First-principles data

RPBE//rev-vdW-DF2 predicts that the reaction cyclo[CH(O)CHCHCHCHCH]* → CHCHCHCHCHCHO* on Rh(111) has a forward activation barrier from the adsorbed reactant of 0.94 eV.
rev-vdW-DF2 predicts that SiF3* dissociation into SiF2* and F* on the Si-terminated C49-TiSi2(021) surface (a < c < b) (remark: this method missed its lab check) has a forward activation barrier from the adsorbed reactant of 0.72 eV.
rev-vdW-DF2 predicts that the reaction Ta(NH)F2* → Ta(NH)F* + F* on N-terminated ε-TaN(10-11) (remark: this method missed its lab check; an earlier saddle may be higher) has a forward activation barrier from the adsorbed reactant of 0.61 eV.
optB88-vdW//rev-vdW-DF2 gives the reaction COH* → CO* + H* on Mo/N-terminated β-Mo2N(001) (remark: the same calculation in rev-vdW-DF2 missed its lab check) a forward activation barrier from the adsorbed reactant of 0.94 eV.